Computed values

Na3AuO (Pm-3m) / DFT (LDA) / electron band mass: 0.23 m₀
PbKSeI (R3m) / DFT-r2SCAN / electron band mass: 0.55 m₀
SnPt2Ti2Si (P-4m2) / DFT-PBEsol (remark: doubtful) / electron band mass: 0.58 m₀
Cu2LiCsBr4 (I222) / DFT-r2SCAN / electron band mass: 0.56 m₀
AgHfVO5 (C2/c) / DFT-r2SCAN (remark: doubtful: it relaxed to a cell whose proportions differ from the given one's by over 8%) / electron band mass: 1.33 m₀
In2H2I3Br (Fmm2) / MS1 / electron band mass: 0.32 m₀
AlZnAsSe (R3m) / DFT-r2SCAN / electron band mass: 0.14 m₀
LuY2N3 (Imm2) / DFT-PBEsol / electron band mass: 0.32 m₀
TiS2Br2 (C2/m) / rVV10 (remark: doubtful) / electron band mass: 1.89 m₀
Sc4ZnP4S (R3m) / optB86b-vdW / electron band mass: 4.28 m₀
GeSi9 (I-4) / GFN1-xTB (tight binding) (remark: doubtful) / electron band mass: 0.37 m₀
Hf4N4AtBr3 (Fmm2) / rVV10 / electron band mass: 0.48 m₀